DFT results

r2SCAN+rVV10 gives In2GeTe4 [I-4, tetragonal] a weight loss as tellurium in the first decomposition step of 15.7 %.